Simulation summary

compound; symmetry; system; method; remark; surface energy σ [J m⁻²]
hexagonal GaRhZr; #189; (10-10) surface, 6.2-Å-thick slab; DFT (PBEsol); -; 2.24
tetragonal Nb4BSi; #124; (101) surface, 3.8-Å-thick slab; DFT (r2SCAN); -; 2.61
trigonal Sn2Zr4CN; #164; (11-20) surface, 6.6-Å-thick slab; PET-OMAD-S (machine-learned potential); -; 1.88
rhombohedral NiTe; #160; (11-20) surface, 15.5-Å-thick slab; PET-OMat-S (machine-learned potential); -; 0.43
ScHf4Rh5; P4/mmm; (110) surface, 4.6 Å film; DFT (r2SCAN); -; 1.59
rhombohedral Cu2RhBa; #166; (11-20) surface, 6.4-Å-thick slab; hybrid DFT (HSE06); doubtful: it includes the strain energy of another functional's geometry; 1.01
monoclinic GaCoZr2; #11; (010) surface, 5.6-Å-thick slab; DFT (r2SCAN); -; 1.95
tetragonal Zn2SiO4; #121; (101) surface, 12.1-Å-thick slab; DFT (LDA); doubtful: it includes the strain energy of another functional's geometry; 0.78